Simulation summary

[r2SCAN+D3(BJ)] Ba2AuP (11-20) (R-3m), d_slab = 9.3 Å (remark: doubtful: it includes the strain energy of another functional's geometry): γ_surf = 0.7 J/m2